Compound, Symmetry, System, Functional, Result
SrAgO2, C2/m, at 600 K, DFT-r2SCAN, phonon frequency below which 50% of the heat is carried for a grain size of 100 nm 72 cm-1; phonon frequency below which 90% of the heat is carried for a grain size of 100 nm 293 cm-1
double perovskite Ca₂TiSiO₆, -, electrons in the conduction band, HSE06 + SOC, peak relaxation-time-normalized power factor at 300 K 21 ×10¹⁰ W/(m K² s); peak relaxation-time-normalized power factor at 600 K 57 ×10¹⁰ W/(m K² s); peak relaxation-time-normalized power factor at 900 K 79 ×10¹⁰ W/(m K² s)